{"formula": "CaMgLa2O5", "sg": "Immm", "xc": "PBEsol+D3", "volume per atom [A^3/atom]": 14.4}
{"formula": "WAs2", "sg": "C2/m", "xc": "hybrid DFT (HSE06)", "volume per atom [A^3/atom]": 16.1}